At the DFT-HSE06 level, the (0001) facet of ilmenite-type ZnSiO₃ (top layer Zn, then 3 O, from the bulk band edges) shows an ionization potential of 6.89 eV.